First-principles data

r2SCAN+D4 gives monoclinic Ga₂Se₂S (space group Cm) (remark: doubtful) a mh* (harmonic average over directions) of 0.834 mₑ.
GGA-PBEsol gives Ag3TlTiS4 (space group P-43m) a mh* (harmonic average over directions) of 0.681 mₑ, a Hill-averaged shear modulus GH of 7.38 GPa, a Hill Young's modulus EH of 20.96 GPa, a C11 of 68.25 GPa, a C12 of 31.61 GPa and a C44 of 3.58 GPa.
GGA-PBEsol predicts that tetragonal Sr₃AsClBr₂ (space group P4/mmm) has a mh* (harmonic average over directions) of 0.355 mₑ, a Hill-averaged shear modulus GH of 20.84 GPa, a Hill Young's modulus EH of 51.73 GPa, a C11 of 83.45 GPa and a C12 of 9.65 GPa.
TM predicts that triclinic Zn₄Sn₃GeN₈ (space group P1) has a mh* (harmonic average over directions) of 0.240 mₑ.
GGA-PBEsol predicts that tetragonal Rb₅KSOTe (space group P4mm) (remark: doubtful) has a mh* (harmonic average over directions) of 2.266 mₑ.
LDA gives rhombohedral Ca₄N₂HI (space group R3̄m) a mh* (harmonic average over directions) of 0.533 mₑ, a Hill-averaged shear modulus GH of 40.64 GPa, a Hill Young's modulus EH of 99.95 GPa, a C11 of 140.4 GPa and a C12 of 41.00 GPa.
SOGGA11 gives triclinic Sc₃AuO₆ (space group P1̄) a mh* (harmonic average over directions) of 1.850 mₑ.
rSCAN predicts that tetragonal Sr₄BaTe₅ (space group I4/mmm) has a mh* (harmonic average over directions) of 0.385 mₑ.
HLE17 gives trigonal Cd₂MnI₆ (space group P3̄1m) (remark: doubtful) a mh* (harmonic average over directions) of 1.010 mₑ.
HLE16 predicts that rhombohedral K₄BeBi₂ (space group R3̄m) (remark: doubtful) has a mh* (harmonic average over directions) of 2.567 mₑ.
LAK predicts that tetragonal NaLi₂SeCl (space group I4mm) has a mh* (harmonic average over directions) of 1.166 mₑ.
LMBJ gives trigonal Cd₂HgZnS₄ (space group P3m1) a mh* (harmonic average over directions) of 0.573 mₑ.
GGA-PBEsol gives trigonal TiSn₃C₄ (space group P3m1) a mh* (harmonic average over directions) of 0.444 mₑ, a Hill-averaged shear modulus GH of 71.40 GPa, a Hill Young's modulus EH of 183.7 GPa, a C11 of 263.1 GPa and a C12 of 102.0 GPa.
HLE17 gives trigonal RbAlSbH (space group P3m1) (remark: doubtful) a mh* (harmonic average over directions) of 0.271 mₑ.
LDA gives trigonal AsSCl (space group P3m1) a mh* (harmonic average over directions) of 0.904 mₑ.
PBEsol+SOC gives trigonal SrCa₂N₂ (space group P3̄m1) a mh* (harmonic average over directions) of 1.443 mₑ.
r²SCAN predicts that rhombohedral AcTlSe₂ (space group R3̄m) has a mh* (harmonic average over directions) of 0.352 mₑ.
GGA-PBEsol predicts that monoclinic HgSb₂Te₂Cl₂ (space group C2/m) (remark: doubtful: two programs disagree under PBEsol) has a mh* (harmonic average over directions) of 0.344 mₑ.
PBEsol+D3 gives trigonal BaSr₂Sb₂ (space group P3̄m1) a mh* (harmonic average over directions) of 0.229 mₑ.
mBEEF predicts that Na3Ba3P2Sb (space group P-62m) (remark: doubtful: the cell isn't fully relaxed) has a mh* (harmonic average over directions) of 0.409 mₑ.
PBEsol+D3 gives cubic Ba₃GeO₅ (space group P4̄3m) (remark: doubtful) a mh* (harmonic average over directions) of 0.949 mₑ.
rVV10 gives monoclinic ZnPSeS₂ (space group C2/m) a mh* (harmonic average over directions) of 0.655 mₑ, a Hill-averaged shear modulus GH of 14.34 GPa, a Hill Young's modulus EH of 37.46 GPa and a polycrystalline Poisson's ratio ν (Hill average) of 0.306.
TASK gives Be2ZnCdSe4 (space group Pm) (remark: doubtful) a mh* (harmonic average over directions) of 0.715 mₑ.
r²SCAN gives orthorhombic KNa₂CdH₅ (space group Immm) a mh* (harmonic average over directions) of 0.506 mₑ.